crystal  symmetry  case  observed  method  remark  result
RbInSbH  P3m1  -  -  r²SCAN+D3(BJ)  -  energy of formation -0.41 eV per atom
BaAl₂GaSi  I4mm  -  -  r²SCAN  -  energy of formation -0.35 eV per atom
Rh7Ga  Fm-3m  -  -  r²SCAN+rVV10+SOC  -  volume 13.6 Å³ per atom
NbTiMo₄  Cmmm  -  -  PBEsol  -  elastic Debye temperature 442.1 K
pyrite-type PtSb₂  Pa-3  -0.75% biaxial strain in the (001) plane  -  PBEsol  -  density of states within about 0.4 eV of the Fermi level 0.170 states/eV per atom; energy relative to the unstrained cell 2.117 meV/atom; mean in-plane stress, positive in tension -2.067 GPa
Pd  Fm-3m  +1.6% uniaxial strain along [111]  unstrained Pd (Fm-3m): band gap = 0 eV (a metal, no gap)  HSE06  -  calculated band gap 0.00 eV
BaPbF2Br2  P4mm  -  -  MS1  -  energy of formation -2.43 eV per atom
MgCd₃Se₄  Cm  -  -  r²SCAN  -  bulk modulus 51 GPa
LaAlS₂  P2₁/m  -  -  r²SCAN  -  density 4.394 g/cm³; mean distance to the nearest neighbour 2.533 Å; lattice constant a 5.835 Å; lattice constant b 3.983 Å; lattice constant c 7.968 Å; β of the conventional cell 110.2 °
MgLa₃N  Pm-3m  -  -  TPSS  -  calculated band gap 0.00 eV
Ba₂Y₂LiAg₃  I4mm  -1% uniaxial strain along [001]  -  r²SCAN  -  density of states within about 0.2 eV of the Fermi level 0.875 states/eV per atom; energy relative to the unstrained cell 0.350 meV/atom; uniaxial stress, positive in tension -0.411 GPa
AuPd₅As  P4/mmm  -  -  PBEsol  -  elastic constant C33 246.7 GPa; elastic constant C44 63.68 GPa; Poisson's ratio (Hill average) 0.362; longitudinal speed of sound in a polycrystal 4.566 km/s; transverse speed of sound in a polycrystal 2.121 km/s; elastic Debye temperature 284.9 K
BiCuSeO  P4/nmm  at 6 GPa  -  r²SCAN  -  volume 16.3 Å³ per atom
SnO2  Ibam  -  SnO2 (P42/mnm): refractive index = 2 (mean index); SnO2 (rutile, P42/mnm): electronic permittivity = 3.9  PBEsol  -  lowest optical phonon at the zone centre (negative if imaginary) -89.28 cm⁻¹; mean electronic relative permittivity 3.877; long-wavelength refractive index (mean over directions) 1.969
Mg₂CdHgZnSe₅  Cm  -  -  HISS+SOC  -  calculated smallest direct gap 2.226 eV
HfTe₂  R-3m  -  -  r²SCAN+D3(BJ)  -  density of states within about 0.2 eV of the Fermi level 0.160 states/eV per atom; mean Fermi velocity 4.017 10⁵ m/s
Hf4ZnAlN2  P-6m2  -  -  SevenNet-0 (machine-learned potential)  -  bulk modulus 143 GPa
Rb₂TiCl₄Br₂  I4/mmm  +2.4% biaxial strain in the (001) plane, other dimensions held  -  PBEsol  -  energy relative to the unstrained cell 2.757 meV/atom; mean in-plane stress, positive in tension 0.605 GPa
K₃NbSe₄  I-43m  -  -  TPSSh  -  calculated band gap 2.42 eV
Ba₂LaBiO₆  C2/m  -  -  r²SCAN+D3(BJ)-ATM  -  lowest optical phonon at the zone centre (negative if imaginary) 58.18 cm⁻¹; mean electronic relative permittivity 4.445; long-wavelength refractive index (mean over directions) 2.108
Cs₂SiH₆  Fm-3m  -  -  r²SCAN  without LO-TO splitting  top optical phonon 1803 cm⁻¹
Rb₂CrF₄  I4/mmm  -  -  HSE06  -  net moment 0.57 μB per atom
Y₃Zn₂CdIn₆  C2/m  +2% uniaxial strain along [010]  -  PET-OMAD-S (machine-learned potential)  -  volume 22.5 Å³ per atom
ZrPt₂Se₅Te  Cm  -  -  r²SCAN+SOC  -  hole mass (harmonic mean over directions) 0.609 m_e
MgHgS2  P3m1  -  -  TASK  -  hole mass (harmonic mean over directions) 0.532 m_e
VS2  R-3m  -  -  r²SCAN  -  calculated band gap 0.00 eV
Ag₂InGaO₄  R-3m  1 + 1 superlattice  -  mBEEF  doubtful: it includes the strain energy of another functional's geometry  energy of formation -1.28 eV per atom
CdAl₄Sb₄S  R3m  -  -  HISS  -  lowest optical phonon at the zone centre (negative if imaginary) 36.78 cm⁻¹
SrGeN₂  I-42d  -  -  RPA@r²SCAN  -  energy of formation -0.68 eV per atom
TiCu₂Al₃  Pm  -  -  r²SCAN+SOC  -  density of states within about 0.2 eV of the Fermi level 0.355 states/eV per atom
delafossite CuAlO2  R-3m  -  -  PBEsol+DMFT  -  largest lasting moment of a d shell in the paramagnet 0.006 μB; largest instantaneous moment of a d shell 0.365 μB
Li₃Zn  P-6m2  -  -  rSCAN  -  energy of formation -0.02 eV per atom